Crystal  Space group  Case  Method  Remark  Result
beta-Ga2O3  C2/m  Ca on Ga's site next to N on O's site  HSE06  Ca_Ga–N_O(+1) has rearranged away from the named sites; the host may rearrange around Ca_Ga–N_O(+1)  net spin moment (charge +1) 1 μB
cubic Cu2O  Pn-3m  copper divacancy (V_Cu–V_Cu)  HSE06  the host may rearrange around v_Cu–v_Cu(-1)  net spin moment (charge -1) 1 μB
monoclinic HfO2  -  fluorine–silicon complex (F_i–Si_Hf)  HSE06  the host may rearrange around Si_Hf–F_i(0); Si_Hf–F_i can rearrange into a lower defect  net spin moment (charge 0) 1 μB
bixbyite In2O3  Ia-3  Mg on In's site next to Mg on In's site  HSE06  the host may rearrange around Mg_In–Mg_In(+1)  net spin moment (charge +1) 1 μB
monoclinic InGaZnO4  P2/m  vacancy–aluminum complex (V_In–Al_Zn), an ordered alloy  HSE06  Al_Zn–v_In can rearrange into a lower defect  net spin moment (charge -1) 1 μB; net spin moment (charge -2) 0 μB
monoclinic HfZrO4  Pc  substitutional silicon impurity at the hafnium site (Si_Hf), an ordered alloy  HSE06  -  net spin moment (charge +1) 1 μB; net spin moment (charge 0) 0 μB; net spin moment (charge -1) 1 μB
α-Al2O3  R-3c  zirconium–germanium complex (Zr_Al–Ge_Al)  HSE06  some electrons of Ge_Al–Zr_Al(-3) may be the host's own  net spin moment (charge -3) 1 μB
quartz (SiO2)  P3_221  magnesium–aluminum complex (Mg_Si–Al_Si)  HSE06  the host may rearrange around Al_Si–Mg_Si(+1)  net spin moment (charge +1) 2 μB